When ordered Sn0.5Si1.5GeC [Cm] ((001)-plane biaxial strain: +0.5%) is calculated with LAK, the computed VBM–CBM gap is 0.34 eV.
When ordered Mg0.5Zn0.5O [Pmc21] (-0.8% uniaxial deformation along [100]) is calculated with rigid-ion Morse (force field), the strain energy E_s is 0.223 meV/atom and the uniaxial stress σ (positive in tension) is -0.753 GPa.
We ran DFT-PBE on a nanosheet of In2STe2 (remark: without LO-TO splitting) and found that its highest-frequency Γ mode without LO–TO splitting is 236 cm⁻¹.
We ran DFT (r2SCAN) on ordered In0.5Ga0.5As0.5Sb0.5 [Pmm2] and found that its a is 4.300 Å, its b-axis lattice constant is 4.339 Å, its c-axis lattice parameter is 6.153 Å, its mass density is 5.514 g/cm^3, its mean nearest-neighbour (NN) spacing is 2.591 Å and its d_min(In–first shell) is 2.655 Å.